Simulation summary

- NH2/NH-bearing β-Si3N4(0001) (6.0 and 6.0 per nm² respectively) after 6.0 exchanges per nm² of NH2 for Cl, one impact of a neutral 50 eV Ar atom, θ = 0° from the surface normal, impact parameter b = 0.08 Å (H, height 0.7 Å) and 0.49 Å (N, depth 0.1 Å), T_slab = 0 K, depth = 0 at the topmost host atom, negative above: r2SCAN molecular dynamics (remark: one trajectory, not a mean) substrate kinetic energy E_k at 27.2 fs 11.28 eV, substrate kinetic energy E_k at 27.7 fs 11.97 eV, substrate kinetic energy E_k at 59.5 fs 11.48 eV, substrate kinetic energy E_k at 132.9 fs 11.41 eV, substrate kinetic energy E_k at 194.6 fs 7.93 eV, substrate kinetic energy E_k at 236 fs 8.08 eV
- siloxane-terminated bare α-quartz SiO2(0001), one impact of a neutral 25 eV Kr atom, incident along the normal, aimed at a point 0.1 Å from the highest Si atom, on a line that passes 1.57 Å from O at the top and 1.51 Å from O 0.1 Å below the top, slab at 0 K, depths below the host's highest atom, negative above it: r2SCAN molecular dynamics (remark: one trajectory, not a mean) substrate kinetic energy E_k at 1.3 fs 0.00 eV, substrate kinetic energy E_k at 9.8 fs 0.00 eV, substrate kinetic energy E_k at 18.4 fs 0.04 eV, substrate kinetic energy E_k at 29.1 fs 1.43 eV, substrate kinetic energy E_k at 35 fs 5.10 eV, substrate kinetic energy E_k at 64.9 fs 11.91 eV
- (2×1)-O phase on Mo(110), with half a monolayer of O in threefold hollow sites, one impact of a neutral 50 eV Ar atom, incident at 30° from the normal, on a line that passes 0.18 Å from Mo at the top and 1.82 Å from O 1.1 Å above the top, slab at 0 K, depths below the host's highest atom, negative above it: r2SCAN molecular dynamics (remark: one trajectory, not a mean) substrate kinetic energy E_k at 24.7 fs 8.48 eV, substrate kinetic energy E_k at 35.4 fs 32.21 eV, substrate kinetic energy E_k at 45.3 fs 21.90 eV, substrate kinetic energy E_k at 54 fs 21.90 eV, substrate kinetic energy E_k at 62.6 fs 23.03 eV, substrate kinetic energy E_k at 71.2 fs 19.83 eV
- (111) face of silicon with one hydrogen atom bonded to each outermost atom, one impact of a neutral 25 eV Ar atom, 0° incidence (along the normal), aimed 0.1 Å from the top Si atom, passing an H 1.5 Å above the top at 0.10 Å and an Si at the top at 0.10 Å, slab temperature 0 K, depths from the uppermost host atom, positive into the slab: r2SCAN molecular dynamics (remark: one trajectory, not a mean) substrate kinetic energy E_k at 349 fs 1.65 eV
- fluorinated monoclinic HfO2(-111), with 18.3 F per nm², one impact of a neutral 50 eV Xe atom, incident along the normal, on a line that passes 1.14 Å from F 1.0 Å above the top and 1.30 Å from Hf 0.5 Å below the top, slab at 0 K, depths below the host's highest atom, negative above it: r2SCAN molecular dynamics (remark: one trajectory, not a mean) substrate kinetic energy E_k at 49.6 fs 13.37 eV, substrate kinetic energy E_k at 53.7 fs 16.88 eV, substrate kinetic energy E_k at 113.8 fs 18.82 eV, substrate kinetic energy E_k at 221.5 fs 14.36 eV, substrate kinetic energy E_k at 310.7 fs 14.25 eV, substrate kinetic energy E_k at 370.5 fs 14.46 eV